Compound; Space group; System; Theory; Distance from the Ba atom to its nearest neighbour, As (charge +1) [Å]; Displacement of the Ba atom from the lattice site (charge +1) [Å]; Distance from the Ba atom to its nearest neighbour, As (charge 0) [Å]; Displacement of the Ba atom from the lattice site (charge 0) [Å]; Distance from the Ba atom to its nearest neighbour, As (charge -1) [Å]; Displacement of the Ba atom from the lattice site (charge -1) [Å]
cubic Ga7AlAs8; F-43m; Ba_Ga defect, ordered alloy, 24g site, CN = 4 (As), mean bond 2.46 Å; DD-RSH-CAM; 2.90; 1.16; 2.93; 1.00; 2.94; 0.94